Computed values

Compound & Symmetry & Method & Mean electron effective mass [m_e] \\
\hline
C16H20FeN14S2 & P-1 & r2SCAN+rVV10 & 22.00 \\
C₂H₅N₄O₃PZn & C2/c & r2SCAN+rVV10 & 5.90 \\
LiCaBrCl2 & P21/m & r2SCAN+rVV10 & 1.60 \\
Ba3GaAs3 & Pnma & r2SCAN+rVV10 & 0.43 \\
Sr2UO5 & P21/c & r²SCAN & 35.00 \\
CH7N9 & P21/c & r2SCAN+rVV10 & 10.00 \\
F₅GaMn & C2/c & r2SCAN+U & 0.52 \\
C₁₁H₁₇N₅O₅ & C2 & r2SCAN+rVV10 & 9.90 \\
MnO₆PaPt & C2/c & r²SCAN & 1.60 \\
AgF₆LuRb₂ & Fm3̄m & r²SCAN & 0.53 \\
C₁₄H₁₀CdN₁₂S₂ & P2₁/c & r2SCAN+rVV10 & 15.00 \\
GaHg₂LiS₄ & I4̄2m & r²SCAN & 0.19 \\
rossite (CaV₂O₆·4H₂O) & - & r²SCAN & 8.80 \\
Na3TeCl7 & Cm & r2SCAN+rVV10 & 3.60 \\
Br₂Cs₂I₄Nb & I4/mmm & r2SCAN+rVV10 & 1.70 \\
C₁₈H₂₀CuN₂O₄ & P1̄ & r2SCAN+rVV10 & 39.00 \\
C₁₀H₁₄ClMnN₅O₅ & P1̄ & r2SCAN+rVV10 & 5.40 \\
FRb₃S & P4/mbm & r2SCAN+rVV10 & 0.34 \\
Br₈Fe₂Ni & C2/m & r2SCAN+U+rVV10 & 17.00 \\
C₁₀H₁₆CuIN₄S₂ & C2/c & r2SCAN+rVV10 & 3.20 \\
B20 RuGe & P213 & r²SCAN & 2.00 \\
F₇K₂Li₂Sr & C2/m & r²SCAN & 29.00 \\
O₁₂OsRb₂U₃ & C2/m & r²SCAN & 16.00 \\
AsSb₃Sn & Cc & r2SCAN+rVV10 & 0.18 \\